DFT results

Q: What does PBEsol0 give for the Al2ScInO6 (001) surface [P21/c, no. 14] (t_film = 7.7 Å)?
A: The calculated bandgap is 3.5 eV.

Task: estimate the r2SCAN+D3(BJ) result for Zn2CdO3 [P3m1, no. 156].
Answer: calculated largest gap near E_F 0.376 eV and calculated energy gap between occupied and unoccupied states 0.376 eV

Task: estimate the PET-OMat-S (machine-learned potential) result for the PdPtFe2 (110) surface [Pmmm, no. 47] (t_film = 8.7 Å).
Answer: E_surf 1.7 J/m²

Task: estimate the SevenNet-l3i5 (machine-learned potential) result for a neutral missing oxygen atom (next to 1 Ge and 2 Sn) in ordered Sn0.5Ge0.5O2 [I41md, no. 109] (36-atom cell, chemical potentials of the pure elements).
Answer: formation energy 3.9 eV

Task: estimate the DFT-PBEsol result for phosphorus on the nitrogen site (site 1 of 2) in Hf4CN3 [R-3m, no. 166] (1 in every 12 substituted).
Answer: electronic DOS in a window of about ±0.4 eV centered on the Fermi energy 0.244 states/eV per atom

Task: estimate the DFT-r2SCAN result for YTaSe3S3 [Pm].
Answer: calculated bandgap 0.0 eV

Task: estimate the DFT-PBE result for the AgAu (11-20) surface [P-6m2, no. 187] (t_film = 5.9 Å) (remark: doubtful).
Answer: electronic DOS in a window of about ±0.2 eV centered on the Fermi energy 0.411 states/eV per atom

Q: What does DFT-r2SCAN give for the (001) surface of rock-salt CaSe [Fm-3m] (14.7 Å film)?
A: The E_surf is 0.4 J/m².

Q: What does DFT-r2SCAN give for a 2D form of InS (indium monosulfide)?
A: The electron affinity is 4.2 eV.

Q: What does LAK give for a sheet of Sn2Ge2SeS7 (remark: doubtful: it includes the strain energy of another functional's geometry)?
A: The formation energy is -0.3 eV/atom.

Q: What does DFT-PBEsol give for a neutral missing gallium atom (site 7 of 7) in ordered In0.125Ga0.875As [P1, no. 1] (32-atom cell, chemical potentials of the pure elements)?
A: The formation energy is 2.9 eV.

Q: What does DFT-r2SCAN give for ordered Ta0.125Nb0.875N [Fmm2, no. 42]?
A: The lattice parameter along the a axis is 5.903 Å, the b-axis length is 11.51 Å and the unit-cell parameter c is 10.22 Å.

Task: estimate the WC result for the Cu2Ni (110) surface [Immm, no. 71] (t_film = 10.2 Å).
Answer: work function Φ 5.0 eV

Q: What does MACE-MPA-0 (machine-learned potential) give for the Ni2CoMnB2 (110) surface [Fmm2, no. 42] (t_film = 3.6 Å)?
A: The E_surf is 2.1 J/m².

Q: What does DFT-PBEsol give for the (10-10) surface of ZrN [P63/mmc] (5.5 Å film)?
A: The work function Φ is 3.9 eV.
Experiment gives ZrN (Fm-3m) a work function of 3.9 eV.

Q: What does MACE-MPA-0 (machine-learned potential) give for ordered NiS0.5Te0.5 [R3m, no. 160] (remark: doubtful: it includes the strain energy of another functional's geometry)?
A: The formation energy is -0.1 eV/atom.